Simulation summary

crystal & symmetry & case & functional & remark & result \\
\hline
isolated neutral V–Cd atom pair & - & lowest electronic state found, relative to the separated-atom limit & scalar-relativistic PBE0 & not checked against measurements & pair potential V(r) at r = 0.25 Å 11246.2 eV; pair potential V(r) at r = 0.3 Å 7282.8 eV; pair potential V(r) at r = 0.35 Å 4898.7 eV; pair potential V(r) at r = 0.4 Å 3424.1 eV; pair potential V(r) at r = 0.45 Å 2467.8 eV; pair potential V(r) at r = 0.5 Å 1829.4 eV \\
isolated MgO(210) slab of 16 cation planes built from the B1 (Fm-3m) phase & - & no adsorbates & r2SCAN+rVV10 & this method missed its lab check & percentage change from bulk in the separation of cation layers 7 and 8 (labelled from the surface inwards, mean of upper and lower faces) 0.2 %; percentage change from bulk in the separation of cation layers 8 and 9 (labelled from the surface inwards, mean of upper and lower faces) -0.6 % \\
amorphous In-Ga oxide (In:Ga = 3:1) & - & In atom (bonded to 6 O; 4.00 Å from the defect) at an O vacancy holding one H (charge -1; as H on metal; the missing O was bonded to 2 In and 1 Ga; nearest metals In at 2.0 Å, In at 2.0 Å, In at 3.4 Å, In at 3.4 Å and In at 3.5 Å) & LAK on r2SCAN geometries & such values missed their lab check, which had only other elements; a learned potential made the glass; metals trap two of the electrons, and in HSE06 such forms are almost never as stable as charge +1 & quadrupole coupling constant C_Q of ¹¹⁵In 198 MHz \\
abstraction reaction SiH$_{4}$ + Cl → SiH$_{3}$ + HCl in the gas phase & - & - & r2SCAN-D4//ωB97X-D3(BJ) & - & enthalpy of reaction at 298 K -61.0 kJ mol⁻¹ \\
HfAl & Cmcm & 0.2 at.% excess Hf & RPBE + dilute-defect thermodynamics & the same calculation in r2SCAN missed its lab check on diffusion in compounds & E$_{a}$,eff for V_Al-mediated diffusion along [001] at 300 °C (formation + migration) 2.30 eV; E$_{a}$,eff for V_Hf-mediated diffusion along [001] at 300 °C (formation + migration) 4.92 eV; Arrhenius activation energy of D$_{c}$ for the Hf antisite-vacancy pair at 300 °C, including defect formation and migration 2.04 eV; apparent activation energy for diffusion parallel to c by the Al interstitial mechanism at 300 °C, formation and migration energies combined 4.99 eV; apparent activation energy for diffusion parallel to c by the Hf interstitial mechanism at 300 °C, formation and migration energies combined 4.50 eV \\
θ-CuAl2 & I4/mcm & Y on Al's site & RPBE & not checked against measurements & P$_{min}$, lowest principal value of the elastic dipole tensor P$_{ij}$ (P > 0 for expansion) 3.0 eV; intermediate principal elastic dipole component (sign convention: positive = expansive) 7.8 eV; largest principal value of the elastic dipole tensor (positive for lattice expansion) 14.8 eV \\
perovskite SrZrO3 with 4 Ba for Sr in 8 formula units & - & one quasi-random cell, stress-free & PBEsol & not checked against measurements & energy with respect to 0.5 SrZrO$_{3}$ + 0.5 BaZrO$_{3}$ in their perovskite phases 51.8 meV per formula unit \\
substitutional Au on the Cu site in amorphous Cu$_{50}$Ta$_{50}$ & - & averaged over sites & r2SCAN & this method missed its lab check; a learned potential made the glass; only 2 sites gave a value; sites were chosen for an easy hop of the host's atom & activation energy of the vacancy hop relative to that of Cu itself (difference in barriers minus vacancy binding) -0.28 eV \\
substitutional chlorine impurity (Cl_O) in amorphous In-Ga-Zn-O of composition In:Ga:Zn = 4:2:3 & - & site mean, E$_{F}$ set to the CBM, μ values = ½E(Cl$_{2}$) and ½E(O$_{2}$) & r2SCAN & a learned potential made the glass; not checked against measurements & energy required to form the defect in charge state +1 1.48 eV \\
theta-Al$_{2}$O$_{3}$ (100) slab model (space group C2/m, 6 cation layers, no substrate) & - & Miller indices referred to a 11.8 × 2.9 × 5.6 Å cell, 2×1 surface cell, 1 NH$_{3}$ adsorbed per 33 Å² cell on each surface & r2SCAN+rVV10 & not checked against measurements; sensitive to the arrangement of H & absolute vacuum-level difference between the two surfaces 0.00 eV; ionisation potential shift relative to the clean slab (measured from the bulk valence band maximum, averaged over the two faces) -2.67 eV \\
amorphous InGaZnO$_{4}$ with a low mass density of 4.75 g cm⁻³ & - & In atom (neighbours O at 2.09, 2.09, 2.14, 2.19 and 2.27 Å; nearest metal Zn at 2.90 Å; 4.08 Å from the defect) at an O vacancy holding one H (charge 0; as H on metal; the missing O was bonded to 2 In and 1 Ga; nearest metals Ga at 1.7 Å, In at 1.9 Å, Ga at 3.3 Å, In at 3.4 Å and Zn at 3.7 Å) & HSE06 on r2SCAN geometries & a learned potential made the glass; this form is never the stable one in HSE06 & l = 0 component of the spin population in the atom's PAW augmentation sphere 0.008 electrons; p-electron spin moment of the atom within its PAW sphere 0.006 electrons; d component of the site-projected spin magnetisation (PAW sphere) 0.002 electrons \\
a-InZnO (In:Zn = 5:1) & - & In atom (bonded to 5 O; to 6 O without the defect; 2.75 Å from the defect) at interstitial H (charge +1; as a hydroxyl; nearest metals Zn at 2.2 Å, In at 2.5 Å, In at 2.5 Å, Zn at 2.7 Å and In at 2.8 Å) & LAK on r2SCAN geometries & such values missed their lab check, which had only other elements; a learned potential made the glass & quadrupole coupling constant C_Q of ¹¹⁵In 251 MHz \\
ZnO & - & Na at the Zn position adjacent to a H interstitial defect, in the q = 0 charge state & r2SCAN & - & Bader charge on a single O atom at 0.6 Å from the defect centre -1.31 e; average Bader charge of 3 Zn atoms 2.3 Å from the defect center 1.26 e; average Bader charge of 3 O atoms 3.2 Å from the defect center -1.29 e; average Bader charge of 2 O atoms 3.3 Å from the defect center -1.27 e; average Bader charge of 2 O atoms 3.4 Å from the defect center -1.28 e; average Bader charge of 3 Zn atoms 4.0 Å from the defect center 1.27 e \\
the reaction RuO(acac)* → RuO* + acac* on Ru(10-15) & - & acac: acetylacetonate & harmonic transition-state theory on optB88-vdW//rev-vdW-DF2 & the same calculation in rev-vdW-DF2 missed its lab check on barriers & log10 of the rate constant of the forward reaction in s⁻¹ at 200 °C 4.2; log10 of the rate constant of the forward reaction in s⁻¹ at 300 °C 5.8; log10 of the rate constant of the forward reaction in s⁻¹ at 400 °C 7.0; 300 °C reverse rate constant per site at unit coverages, log10(k/s⁻¹) 3.3 \\
ZnCl$_{2}$(a) → ZnCl(a) + Cl(a) on the Ir(111) facet & - & - & rev-vdW-DF2 & this method puts whole depositions too far uphill & ΔE of reaction with adsorbates at infinite separation -0.16 eV \\
gaseous IrCp(CO)(NH3) & - & name: ammine(carbonyl)(cyclopentadienyl)iridium & binary-encounter-Bethe (BEB) theory on Hartree-Fock orbitals with an ωB97M-V threshold & not checked against measurements; Hartree-Fock's electronic state may differ from DFT's & total electron ionization cross section at 50 eV 22.3 Å²; total electron ionization cross section at 70 eV 23.5 Å²; total electron ionization cross section at 100 eV 23.0 Å²; total electron ionization cross section at 200 eV 18.5 Å²; total electron ionization cross section at 500 eV 11.0 Å²; total electron ionization cross section at 1000 eV 6.69 Å² \\